Computed values

| Formula | Case | Theory | Remark | Result |
|---|---|---|---|---|
| amorphous SiO2 with 4.1 OH per nm² | reaction O-H* + Ru(EtCp)2 → O-Ru(EtCp)* + EtCpH (Ru(EtCp)2 = bis(ethylcyclopentadienyl)ruthenium) at a full inhibitor layer of bis(dimethylamino)dimethylsilane (bound by SiMe2(NMe2)2 + H* → SiC4H12N* + C2H7N; 2.1 per nm²), 1.45 nm² cell | r2SCAN+rVV10 | one patch of a glass that a learned potential made; the slab has a lower form | reacting H-C distance at the transition state 1.34 Å; reacting Ru-O distance at the transition state 2.24 Å; reacting O-H distance at the transition state 1.34 Å; reacting Ru-C distance at the transition state (shortest of 5) 2.17 Å; reacting Ru-C distance at the transition state (longest of 5) 3.16 Å |
| a-Al2O3 with a surface OH coverage of 7.2 per nm² | reaction O-H* + GaMe3 → O-GaMe2* + CH4 (GaMe3 = trimethylgallium) at a full inhibitor layer of aniline (bound by aniline + OH* → C6H6N* + H2O; 4.5 per nm²), less one molecule per cell,, 1.11 nm² supercell | r2SCAN+rVV10 | one patch of a glass that a learned potential made; the slab has a lower form | reacting H-C distance at the transition state 1.37 Å; reacting Ga-O distance at the transition state 3.06 Å; reacting O-H distance at the transition state 1.29 Å; reacting Ga-C distance at the transition state 2.23 Å |
| amorphous Si3N4 with 4.3×10¹⁴ cm⁻² NH2 and 4.3×10¹⁴ cm⁻² NH | reaction N-H* + RuCpEt(CO)2 → N-RuEt(CO)2* + CpH (RuCpEt(CO)2 = dicarbonyl(cyclopentadienyl)(ethyl)ruthenium) at a full inhibitor layer of acetylacetone (enol) (bound by Hacac + NH2* → C5H7O2* + NH3; 3.4 per nm²), less one molecule per cell,, 1.16 nm² supercell | r2SCAN+rVV10 | an unconfirmed saddle; one patch of a glass that a learned potential made; the slab has a lower form | reacting H-C distance at the transition state 1.35 Å; reacting Ru-N distance at the transition state 2.13 Å; reacting N-H distance at the transition state 1.41 Å; reacting Ru-C distance at the transition state (shortest of 5) 2.45 Å; reacting Ru-C distance at the transition state (longest of 5) 3.91 Å |
| amorphous HfO2 with 6.7 OH per nm² | reaction O-H* + Hf(MeCp)2Me(OMe) → O-Hf(MeCp)2(OMe)* + CH4 (Hf(MeCp)2Me(OMe) = methoxo(methyl)bis(methylcyclopentadienyl)hafnium) at a full inhibitor layer of acetylacetone (enol) (bound by Hacac + OH* → C5H7O2* + H2O; 3.3 per nm²), 1.19 nm² cell | r2SCAN+rVV10 | a spectator ligand has slipped on or left its metal; a surface atom is drawn up, over an unknown barrier; an unconfirmed saddle; one patch of a glass that a learned potential made | reacting H-C distance at the transition state 1.46 Å; reacting Hf-O distance at the transition state 2.11 Å; reacting O-H distance at the transition state 1.19 Å; reacting Hf-C distance at the transition state 2.48 Å |
| hydroxylated m-ZrO2(-111) slab carrying 4.5 bridging OH per nm² | reaction O-H* + Ru(tmm)(CO)3 → O-Ru(CO)3(tmm·H)* (Ru(tmm)(CO)3 = tricarbonyl(trimethylenemethane)ruthenium) at a full inhibitor layer of aniline (bound by aniline + OH* → C6H6N* + H2O; 2.3 per nm²), less one molecule per cell,, 1.33 nm² supercell | r2SCAN+rVV10 | other bonds change too | reacting H-C distance at the transition state 1.45 Å; reacting Ru-O distance at the transition state 2.76 Å; reacting O-H distance at the transition state 1.29 Å; reacting Ru-C distance at the transition state 2.32 Å |